Simulation summary

| compound | case | method | remark | result |
|---|---|---|---|---|
| 2H-MoSe2 (space group P63/mmc) with Cl replacing 2.08% of the Se atoms (6.7×10²⁰ cm⁻³) | bulk layered compound, periodic impurities in the neutral charge state, lattice vectors from r2SCAN+rVV10 before doping, SOC off | r²SCAN on r²SCAN+rVV10 geometries | not checked against measurements | ΔE_VBM (doped minus undoped, host cores aligned) -0.023 eV; Bloch character retained by the valence band edge 99 %; VBM weight on Cl 0.2 %; energy shift of the bottom of the conduction band on doping, with the cores of the host atoms lined up -0.051 eV; remaining spectral weight at the bottom of the conduction band 93 %; Cl contribution to the conduction band minimum 1.6 % |
| SiGe (F-43m) with a substitutional indium concentration of 1.5×10²¹ cm⁻³ (6.25% of the germanium sublattice) | ordered alloy, periodic dopants in charge state q = 0, undoped lattice parameters from r2SCAN, w/o SOC | r²SCAN | not checked against measurements | ΔE_VBM (doped minus undoped, host cores aligned) 0.257 eV; Bloch character retained by the valence band edge 88 %; VBM weight on In 8.4 %; energy shift of the bottom of the conduction band on doping, with the cores of the host atoms lined up 0.110 eV; remaining spectral weight at the bottom of the conduction band 97 %; In contribution to the conduction band minimum 3.2 % |
| arsenic-doped germanium (Fd-3m) with a substitutional dopant concentration of 2.0×10²⁰ cm⁻³ (0.463 at.%) | periodic arrangement of neutral dopant atoms, undoped bulk r2SCAN cell dimensions, without spin-orbit coupling, E_CBM evaluated at L | r²SCAN | not checked against measurements | ΔE_VBM (doped minus undoped, host cores aligned) -0.020 eV; Bloch character retained by the valence band edge 100 %; VBM weight on As 0.3 %; energy shift of the bottom of the conduction band on doping, with the cores of the host atoms lined up -0.036 eV; remaining spectral weight at the bottom of the conduction band 98 %; As contribution to the conduction band minimum 1.1 % |
| Si3Ge in the P-4m2 structure with 6.25% substitution of Ge by In (7.5×10²⁰ cm⁻³) | ordered alloy, periodic dopants in charge state q = 0, undoped lattice parameters from r2SCAN, w/o SOC | TASK on r²SCAN geometries | not checked against measurements | ΔE_VBM (doped minus undoped, host cores aligned) 0.171 eV; Bloch character retained by the valence band edge 91 %; VBM weight on In 5.7 %; energy shift of the bottom of the conduction band on doping, with the cores of the host atoms lined up 0.061 eV; remaining spectral weight at the bottom of the conduction band 97 %; In contribution to the conduction band minimum 2.3 % |
| tellurium-doped germanium (Fd-3m) with a substitutional dopant concentration of 2.0×10²⁰ cm⁻³ (0.463 at.%) | periodic arrangement of neutral dopant atoms, undoped bulk r2SCAN cell dimensions, without spin-orbit coupling, E_CBM evaluated at L | r²SCAN | not checked against measurements; its carriers are neither clearly free nor bound | ΔE_VBM (doped minus undoped, host cores aligned) -0.031 eV; Bloch character retained by the valence band edge 99 %; VBM weight on Te 0.6 %; VBM exchange splitting ΔEex (minority − majority) 0.000 eV; energy shift of the bottom of the conduction band on doping, with the cores of the host atoms lined up -0.052 eV; remaining spectral weight at the bottom of the conduction band 95 % |
| R3m InGaZnO4 with 6.25% of the O atoms replaced by F (3.1×10²¹ cm⁻³) | crystal with Ga and Zn in separate layers, periodic array of neutral dopants, site beside 1 Ga and 3 Zn, at the undoped r2SCAN lattice, site symmetry 3m, no spin-orbit coupling | HSE06 on r²SCAN geometries | not checked against measurements; another form is close in energy, and other methods may prefer it | ΔE_VBM (doped minus undoped, host cores aligned) -0.270 eV; Bloch character retained by the valence band edge 59 %; VBM weight on F 0.5 %; energy shift of the bottom of the conduction band on doping, with the cores of the host atoms lined up -0.436 eV; remaining spectral weight at the bottom of the conduction band 98 %; F contribution to the conduction band minimum 1.0 % |
| Si (Fd-3m) with Ge on 3.12% of the Si sites (1.5×10²¹ cm⁻³) | periodic array of neutral dopants, at the undoped r2SCAN lattice, no spin-orbit coupling | TASK on r²SCAN geometries | not checked against measurements | ΔE_VBM (doped minus undoped, host cores aligned) 0.017 eV; Bloch character retained by the valence band edge 99 %; VBM weight on Ge 5.0 %; energy shift of the bottom of the conduction band on doping, with the cores of the host atoms lined up 0.008 eV; remaining spectral weight at the bottom of the conduction band 99 %; Ge contribution to the conduction band minimum 4.2 % |
| 3C-SiC (F-43m) with Sn on 1.56% of the C sites (7.6×10²⁰ cm⁻³) | periodic array of neutral dopants, at the undoped r2SCAN lattice, no spin-orbit coupling | TASK on r²SCAN geometries | not checked against measurements | ΔE_VBM (doped minus undoped, host cores aligned) -0.138 eV; Bloch character retained by the valence band edge 83 %; VBM weight on Sn 1.5 %; energy shift of the bottom of the conduction band on doping, with the cores of the host atoms lined up -0.027 eV; remaining spectral weight at the bottom of the conduction band 97 %; Sn contribution to the conduction band minimum 1.9 % |